DFT-r2SCAN run on CrB-type GaSc (100) surface, 7.9 Å film finished: nearest-neighbor distance averaged over all atoms = 2.622 angstrom, film thickness measured between the outermost atomic centers = 5.685 angstrom, smallest interatomic separation = 2.499 angstrom
vdW-DF3-opt2 run on monoclinic AlBa2Te4 (P2_1/m), neutral Te vacancy defect (site 2 of 3), 28-atom cell, from the pure elements (remark: doubtful: it includes the strain energy of another functional's geometry) finished: defect formation enthalpy ΔH_f = 2.4 eV
optPBE-vdW run on MgZn2SSe2 (P3m1) (remark: doubtful: it includes the strain energy of another functional's geometry) finished: formation energy from the elements = -1.0 eV atom⁻¹
rMS-RPBEl run on VPtGa (Cmcm), W substituting for V, 1 in 8 finished: D(E) averaged from about 0.4 eV below to about 0.4 eV above E_F = 0.601 states/eV per atom, spin polarization near E_F = 1.84 %, net spin magnetisation per cell = 0.875 μB, largest atomic spin magnetic moment = 1.943 μB
MACE-MPA-0 (machine-learned potential) run on HfZrB4 (P6/mmm) finished: elastic constant C44 = 254.7 GPa, ν_H = 0.154, longitudinal acoustic velocity (polycrystalline average) = 7.995 km s⁻¹, aggregate shear-wave velocity V_S = 5.111 km s⁻¹, Debye temperature Θ_D from the average sound velocity = 770.3 K
DFT-PBEsol run on Hf4SiGe3 (Pm-3m) finished: longitudinal acoustic velocity (polycrystalline average) = 4.260 km s⁻¹, aggregate shear-wave velocity V_S = 2.105 km s⁻¹, Debye temperature Θ_D from the average sound velocity = 262.4 K
DFT-PBEsol run on monoclinic In2Al6As6BiSb (Cm) finished: cell volume per atom = 26 A^3/atom
AM05 run on tetragonal PdNb2 (101) surface (I4/mcm), 9.9 Å film (remark: doubtful: it includes the strain energy of another functional's geometry) finished: surface formation energy = 2.4 J m-2
HISS run on Pb5HgTe6 (C2/m), (010) surface, 6.8 Å film finished: ionization potential (IP) = 4.7 eV
Hartree-Fock run on hexagonal ScRbTe2 (P6_3/mmc), neutral Rb interstitial, 32-atom cell (remark: doubtful: the k-mesh, or the interpolation on it, may be too coarse) finished: calculated widest gap in the density of states around E_F = 4.701 eV, calculated HOMO-LUMO gap = 0.000 eV
r²SCAN+SOC run on Ti2MoGa2 (P4/mbm) finished: D(E) averaged from about 0.2 eV below to about 0.2 eV above E_F = 0.609 states/eV per atom
DFT-r2SCAN run on monoclinic Ag4Au3Mg2 (C2/m), neutral Mg interstitial, 36-atom cell, from the pure elements (remark: doubtful: a label or description may not fit the structure that was computed) finished: defect formation enthalpy ΔH_f = 1.7 eV